First-principles data

O guest atom in an interstitial hole of the asymmetric 86° (8 -9 1 5)/(4 -3 -1 -15) grain boundary of A3 (hcp) Ru, ML-potential energy ranking 58 of 143 (1 = lowest energy), solute loading 0.97 atoms per nm²
functional: RPBE
remark: not checked against measurements
segregation energy from its most stable site in bulk Ru (negative if bound): -1.23 eV